tungsten (110) (clean starting surface, added hydrogen coverage 4.7 nm⁻²), recoil ejection of WH from the surface, 11.4 eV outward recoil normal to the surface applied to all of WH including shared ligands, one trajectory, 10 W-W, 1 W-H, 2 H-W bonds to the surface, W 1.11 Å below the highest atom, A = 0.85 nm², T = 0 K, fragment tracked as kicked atoms plus retained ligands, lost pieces excluded by r²SCAN molecular dynamics -> surface-ward force on the departing fragment at 16.19 fs 3.83 eV/Å, surface-ward force on the departing fragment at 31.59 fs 3.02 eV/Å, surface-ward force on the departing fragment at 48.84 fs 3.75 eV/Å, surface-ward force on the departing fragment at 70.84 fs 3.59 eV/Å, surface-ward force on the departing fragment at 95.04 fs 2.68 eV/Å, surface-ward force on the departing fragment at 125.43 fs 1.87 eV/Å
α-cristobalite SiO2(101) with 4.9 F per nm², then modified (O replaced by 2 F: 0.6 per nm²), recoil ejection of SiF2 from the surface, centre-of-mass kick of 17.87 eV on SiF2 along the outward normal, anchored by 2 Si-O bonds, Si 1.00 Å under the highest atom, 1.63 nm² cell, 0 K, one trajectory, fragment defined as the kicked atoms plus attached ligands, excluding any that came off by r²SCAN molecular dynamics -> surface-ward force on the departing fragment at 7.52 fs 8.90 eV/Å, surface-ward force on the departing fragment at 15.42 fs 9.79 eV/Å, surface-ward force on the departing fragment at 26.15 fs 9.58 eV/Å, surface-ward force on the departing fragment at 43.38 fs 4.61 eV/Å, surface-ward force on the departing fragment at 78.43 fs -1.48 eV/Å
rearranged form of fluorinated β-Ga2O3(010), with terminal F and bridging F, recoil ejection of GaF from the surface, kick along the outward normal to the group GaF as a whole with ligands that it shared with its neighbours, which has 2 Ga-O, 3 Ga-F and 1 F-Ga bonds to the surface and whose Ga lies 1.57 Å below the highest atom, 1.37 nm² cell at 0 K, one trajectory after a recoil of 14.49 eV, the departing fragment being the kicked atoms with any ligands that hung on them, less any that have broken away by r²SCAN molecular dynamics -> surface-ward force on the departing fragment at 9.47 fs 6.10 eV/Å, surface-ward force on the departing fragment at 20.1 fs 4.52 eV/Å, surface-ward force on the departing fragment at 32.06 fs 4.11 eV/Å, surface-ward force on the departing fragment at 44.54 fs 4.71 eV/Å, surface-ward force on the departing fragment at 62.05 fs 4.45 eV/Å, surface-ward force on the departing fragment at 83.26 fs 0.89 eV/Å
initially clean a-InGaZnO4 carrying 7.7 HCl per square nanometre, recoil ejection of GaCl from the surface, kick along the outward normal to the group GaCl as a whole with ligands that it shared with its neighbours, which has 3 Ga-O, 1 Ga-Cl and 1 Cl-Zn bonds to the surface and whose Ga lies 4.11 Å below the highest atom, 1.16 nm² cell at 0 K, one trajectory after a recoil of 12.54 eV, the departing fragment being the kicked atoms with any ligands that hung on them, less any that have broken away by r²SCAN molecular dynamics (remark: may be off, as the trajectory didn't conserve energy well; a learned potential made the glass) -> surface-ward force on the departing fragment at 11.8 fs 5.20 eV/Å, surface-ward force on the departing fragment at 23.8 fs 3.43 eV/Å, surface-ward force on the departing fragment at 37.3 fs 2.89 eV/Å, surface-ward force on the departing fragment at 50.8 fs 3.18 eV/Å, surface-ward force on the departing fragment at 68.8 fs 1.67 eV/Å, surface-ward force on the departing fragment at 87.68 fs 2.97 eV/Å
rearranged form of amorphous HfO2 with F, then modified (O replaced by 2 F: 1.7 per nm²), recoil ejection of HfF from the surface, single trajectory, 16.27 eV kick to the whole HfF group along the outward normal (1 Hf-O and 6 Hf-F surface bonds, Hf 1.76 Å below the topmost atom), 1.19 nm² cell at 0 K, fragment taken as the kicked atoms with the ligands they carried, less any lost on the way by r²SCAN molecular dynamics (remark: may be off, as the trajectory didn't conserve energy well; a learned potential made the glass) -> surface-ward force on the departing fragment at 14.39 fs 4.63 eV/Å, surface-ward force on the departing fragment at 28.76 fs 7.00 eV/Å, surface-ward force on the departing fragment at 43.95 fs 7.92 eV/Å, surface-ward force on the departing fragment at 63.66 fs 5.10 eV/Å, surface-ward force on the departing fragment at 88.55 fs -0.09 eV/Å, surface-ward force on the departing fragment at 115.1 fs 0.20 eV/Å
amorphous Si3N4 bearing NH2 and NH, reconstructed and then loaded with 6.9 HF per square nanometre, recoil ejection of SiF2 from the surface, centre-of-mass kick of 14.59 eV on SiF2 along the outward normal, anchored by 2 Si-N bonds, Si 3.41 Å under the highest atom, 1.16 nm² cell, 0 K, one trajectory, fragment defined as the kicked atoms plus attached ligands, excluding any that came off by r²SCAN molecular dynamics (remark: a learned potential made the glass) -> surface-ward force on the departing fragment at 8.26 fs 7.24 eV/Å, surface-ward force on the departing fragment at 17.06 fs 7.91 eV/Å, surface-ward force on the departing fragment at 29.06 fs 6.93 eV/Å, surface-ward force on the departing fragment at 47.06 fs 5.17 eV/Å, surface-ward force on the departing fragment at 79.44 fs 0.41 eV/Å, surface-ward force on the departing fragment at 120.56 fs -0.30 eV/Å